Calculated properties

1. Li3AuI4 in Amm2, on the lattice of Li3AgI4: DSH calculated band gap 4.1 eV
2. Hf2Au4Cd3 in P-3m1: HSEsol calculated band gap 0.0 eV
3. Mg4CuGa in I422, +1.6% biaxial strain in the (110) plane: r2SCAN unit cell dimension a 6.604 angstrom, lattice parameter c 5.292 angstrom, crystal density 3.318 g/cm^3, average nearest-neighbor distance 2.747 angstrom, shortest Cu nearest-neighbour distance 2.646 angstrom, maximum first-shell bond length around copper 2.816 angstrom
4. NbC2 in P6/mmm: LDA volume per atom 8 Å^3/atom
5. U4Ir4TlIn in P4/m: LDA density of states within about 0.2 eV of the Fermi energy 2.092 states/eV per atom, spin polarization near the Fermi level 32.35 %, max. atomic spin moment ms 0.389 Bohr magnetons
6. LuMn4Cu3O12 in Im-3: r2SCAN density of states within about 0.4 eV of the Fermi energy 0.201 states/eV per atom, spin polarization near the Fermi level 11.31 %, max. atomic spin moment ms 2.958 Bohr magnetons
7. Hf4Zr2InBi2 in Amm2: PBEsol Debye characteristic temperature from elastic data 230.6 K
8. chalcopyrite CdGeAs2: PET-OMat-S (machine-learned potential) E_f -0.1 eV per atom; vs experiment: formation enthalpy = -64.8 kJ/mol, or -0.168 eV/atom